Calculations on Fe2Co2NiIrAl2 in P-4m2 with r²SCAN yield a real part of the dielectric constant at a wavelength of 633 nm of 8.7 and an imaginary part of the dielectric function at 633 nm of 24.
With r²SCAN, we obtain for ZrCu2As2 in P-3m1 a real part of the dielectric constant at a wavelength of 633 nm of 9.3 and an imaginary part of the dielectric function at 633 nm of 15.
Calculations on Sr3Al2Sb4 in C2/c with r2SCAN+rVV10 yield a dNN(Al–Sb) of 2.66 Å and a dNN(Sr–Sb) of 3.25 Å.
With r²SCAN, we obtain for KLa(SO4)2·H2O in P3221 a H 1s orbital occupancy per atom of 0.3, a mean energy of the filled hydrogen 1s states measured from the valence band edge of -6.73 eV, a S 3p orbital occupancy per atom of 1.2, a mean energy of the filled sulfur 3p states measured from the valence band edge of -5.81 eV, an O 2p orbital occupancy per atom of 4.9 and a mean energy of the filled oxygen 2p states measured from the valence band edge of -2.62 eV.
Calculations on CdZn2(PO4)2 in P-1 with r2SCAN + spin-orbit coupling yield a valence-band spin splitting of 0.00 meV, a coefficient α of the SOC-induced valence-band spin splitting of 0.00 eV Å, a conduction-band spin splitting of 0.00 meV and a spin-splitting coefficient α for conduction electrons of 0.00 eV Å.
Calculations on Pb4GaSb3O13 in R3m with HSE06 yield a calculated smallest direct gap of 2.83 eV, a bandgap calculated with spin–orbit coupling (SOC) of 2.10 eV and a calculated spin-orbit-corrected direct band-gap energy of 2.72 eV.
With HSE06, we obtain for CuMn5Te8 in F-43m a calculated bandgap Eg for a single spin orientation of 1.55 eV.
With r²SCAN, we obtain for Sc4PdGa3 in P4/mmm a real part of the dielectric constant at a wavelength of 633 nm of -1.1 and an imaginary part of the dielectric function at 633 nm of 22.
With r2SCAN+rVV10, we obtain for CsIn7S9 in Pmmn a mean energy of the filled sulfur 3p states measured from the valence band edge of -2.11 eV.
Calculations on Sc2Ru3Sn in Cmmm with r²SCAN yield an electric field gradient Vzz at Sc of -0.16 ×10²¹ V/m², an electric field gradient asymmetry η at the scandium nucleus of 0.15, a magnitude of the Sc quadrupole coupling constant of 0.867 MHz, a highest zero-field quadrupole resonance frequency of the Sc nuclei of 0.185 MHz, an electric field gradient Vzz at Sn of 7.98 ×10²¹ V/m² and an electric field gradient asymmetry η at the tin nucleus of 0.30.
With HSE06, we obtain for SnV4O12 in C2 a calculated smallest direct gap of 4.34 eV, a bandgap calculated with spin–orbit coupling (SOC) of 4.23 eV and a calculated spin-orbit-corrected direct band-gap energy of 4.33 eV.
With r²SCAN, we obtain for CuGa5 in I4/mcm a formation energy of 0.03 eV per atom.
Calculations on Mg5Ag4Al in P4/mmm with r²SCAN yield a ρλ along the worst axis of 12.1 ×10⁻¹⁶ Ω m².
Calculations on dipotassium fluorophosphate in Pnma with r2SCAN shifted to the HSE06 gap yield a photon energy hν at the 1 per micron onset of direct absorption of 7.56 eV, a calculated absorption onset relative to the band gap of 1.15 eV, a photon energy hν at the 10 per micron onset of direct absorption of 8.80 eV, an α_direct at λ = 589 nm of 0.00 per μm and a limiting efficiency of a 0.5-micrometre-thick solar cell based on the direct absorption spectrum of 0.0 %.
Calculations on HfMn2Si2 in I4/mmm with r²SCAN yield a Hf 5d orbital occupancy per atom of 3.2, an EF-referenced center of mass of the occupied Hf 5d partial DOS of -2.85 eV, a Mn 3d orbital occupancy per atom of 5.9, an EF-referenced center of mass of the occupied Mn 3d partial DOS of -2.21 eV, a Si 3p orbital occupancy per atom of 3.1 and an EF-referenced center of mass of the occupied Si 3p partial DOS of -4.00 eV.
Calculations on Hf2Pd4ZnAl in P-3m1 with r²SCAN yield a dNN(Pd–Al) of 2.57 Å, a dNN(Pd–Zn) of 2.57 Å and a dNN(Hf–Pd) of 2.81 Å.
With r²SCAN, we obtain for nisbite (nickel diantimonide) a plasma frequency of 4.82 eV, a Fermi velocity vF (rms) of 6.62 ×10⁵ m/s, a ρλ of 15.2 ×10⁻¹⁶ Ω m², an ωp,min of 4.44 eV, an ωp,max of 5.32 eV and a ρ0λ along the best axis of 13.1 ×10⁻¹⁶ Ω m².
With r²SCAN, we obtain for SrPtSn3 in I4mm a DOS at the Fermi level of 0.33 per eV per atom.
Calculations on KCaCuH4 in P21/m with r2SCAN shifted to the HSE06 gap yield a photon energy hν at the 1 per micron onset of direct absorption of 3.85 eV, a calculated absorption onset relative to the band gap of 0.07 eV, a photon energy hν at the 10 per micron onset of direct absorption of 4.20 eV, an α_direct at λ = 589 nm of 0.00 per μm and a limiting efficiency of a 0.5-micrometre-thick solar cell based on the direct absorption spectrum of 0.1 %.
Calculations on C17H17NO4Zn in C2 with r2SCAN+rVV10 yield a N 2p orbital occupancy per atom of 3.8, a mean energy of the filled nitrogen 2p states measured from the valence band edge of -5.13 eV, a H 1s orbital occupancy per atom of 0.7, a mean energy of the filled hydrogen 1s states measured from the valence band edge of -5.59 eV, a Zn 3d orbital occupancy per atom of 10 and a mean energy of the filled zinc 3d states measured from the valence band edge of -4.16 eV.
With r²SCAN, we obtain for Co3Al9Si in P63/mmc (remark: metallic, and in good metals electrons carry most of the heat) a κel at room temperature from the Wiedemann–Franz relation of 46 W/(m·K), a K/μ of 1.63, a P-wave velocity VP of 7.75 km/s, a transverse wave speed cT of 4.51 km/s, an average elastic wave velocity vm of 5.00 km/s, a ΘD of 626 K and a minimum lattice thermal conductivity of 1.6 W/(m·K).
Calculations on Tl2Cu3Br8 in C2/m with r2SCAN+U+rVV10 yield a Fermi-level DOS including spin-orbit effects of 0.34 per eV per atom.
With r2SCAN+U, we obtain for Rb2MnU3O11 in R-3c an electron density-of-states effective mass of 34 mₑ, a conduction-band effective DOS at room temperature of 5e+21 per cm³, an energy offset of the next same-spin conduction band of 0.00 eV, an energy of the opposite-spin conduction band minimum above the CBM of 0.04 eV, a hole effective mass of 4.0 mₑ and a mdh* of 3.5 mₑ.
With r²SCAN, we obtain for Fe2Ni5Pt4 in C2/m a 3d-projected local density of states at the Fermi level per eV per iron atom of 0.57, a 3d-projected local density of states at the Fermi level per eV per nickel atom of 0.98 and a 5d-projected local density of states at the Fermi level per eV per platinum atom of 0.53.